{"compound": "monoclinic Sr3W2O9", "space_group": "C2/c, no. 15", "system": "hole transport", "method": "r2SCAN with spin–orbit coupling", "thermoelectric power at room temperature and a carrier density of 1e+18 cm⁻³ [μV/K]": 725, "thermoelectric power at room temperature and a carrier density of 1e+19 cm⁻³ [μV/K]": 527, "thermoelectric power at room temperature and a carrier density of 1e+20 cm⁻³ [μV/K]": 329, "thermoelectric power at room temperature and a carrier density of 1e+21 cm⁻³ [μV/K]": 134}